compound  symmetry  case  functional  theoretical band-gap energy [eV]
PtTiBa₂O₆  Fm3̄m  on the lattice of Ba2ZrPtO6  DD-r2SCANH+SOC  2.09
Ti₂P  P6̄2m  -  HSE06  0.00